Computed values

PBE gives HfZrO4 (I41/a) (+2% biaxial strain in the (001) plane) a volume of 11.8 Å³/atom.

r2SCAN gives In2GaNAs2 (Imm2) (+2.4% biaxial strain in the (010) plane) a density of states within about 0.2 eV of the Fermi level of 0.077 states/eV per atom.